Y6CrIn2N3 (C2/m) | LDA | magnetic moment per atom 0.36 μB/atom
MnSrF6 (R-3m) | GGA-PBEsol | magnetic moment per atom 0.38 μB/atom
Sr2CoZnO2Se2 (P3m1) | HLE17 (remark: not the ground state) | magnetic moment per atom 0.37 μB/atom
MnFe2Pt3 (P4/mmm) | vdW-DF-C09 (remark: not the ground state) | magnetic moment per atom 1.82 μB/atom
InRuBa2O6 (Fm-3m), +0.5% biaxial strain parallel to (111) | GGA-PBEsol (remark: not the ground state) | magnetic moment per atom 0.30 μB/atom
ordered Mn3In0.5Ga0.5C (Fm-3m), under uniaxial strain of -1% in the [001] direction | AM05 | magnetic moment per atom 1.45 μB/atom
MnMgP (P4/nmm) | GGA-PBEsol | magnetic moment per atom 0.54 μB/atom
VHfS3Se (P3m1) | HSE06+D3(BJ) | magnetic moment per atom 0.18 μB/atom
1T-Gd2CCl2 | LDA+U | magnetic moment per atom 2.80 μB/atom
FeCu2SiSe4 (Fmm2) | WC | magnetic moment per atom 0.00 μB/atom
Mn5Si (Cmmm) | OFR2 | magnetic moment per atom 0.55 μB/atom
MoYO4 (C2/c) | GGA-PBEsol | magnetic moment per atom 0.16 μB/atom
Ga3Co4Mn (R-3m) | GGA-PBEsol | magnetic moment per atom 0.56 μB/atom
LiFeO6Cl (P312) | HSE06 | magnetic moment per atom 0.22 μB/atom
PdPt2Cr (P4/mmm) | LDA | magnetic moment per atom 0.64 μB/atom
TaFeF6 (Fm-3m), under uniaxial strain of +1% in the [001] direction | r2SCAN+rVV10 | magnetic moment per atom 0.38 μB/atom
WVSe2Te2 (P3m1) | r2SCAN+rVV10+SOC | magnetic moment per atom 0.17 μB/atom
SnMnAg2S4 (I-42m) | LDA | magnetic moment per atom 0.00 μB/atom
L12 Pd3Cr | PBEsol+SOC | magnetic moment per atom 0.00 μB/atom
Ga2NiRh3 (P-3m1) | optB88-vdW+SOC | magnetic moment per atom 0.19 μB/atom
MnNiPdO6 (P312) | PBEsol+SOC | magnetic moment per atom 0.33 μB/atom
MgCo3C (Pm-3m), using the Co3ZnC cell parameters | HSEsol | magnetic moment per atom 0.59 μB/atom
Ni8PtPdCo2 (C2/m) | r2SCAN+rVV10 | magnetic moment per atom 0.90 μB/atom
MoYGe (P4/nmm) | LDA | magnetic moment per atom 0.00 μB/atom